Calculated properties

compound; space group; method; remark; result
ZrV2CN2; Imm2; PBEsol; -; formation energy -1.1 eV per atom
Ba3Mg2Cu2P4; P-3m1; r2SCAN; doubtful: the gap is so narrow that the bands may be inverted; hole mass (harmonic mean over directions) 0.234 m_e